First-principles data

With PBE+U, we obtain for KCaCrO3 (Cmce) a largest local magnetic moment (spin contribution) of 2.820 μB. Calculations on FeMnLi2O4 (P2, no. 3) ([010] axis strained uniaxially by +0.75%) with PBEsol yield a largest local magnetic moment (spin contribution) of 3.574 μB, an E_strained − E_unstrained of 0.150 meV/atom and a uniaxial stress (+ tensile, − compressive) of 0.956 GPa.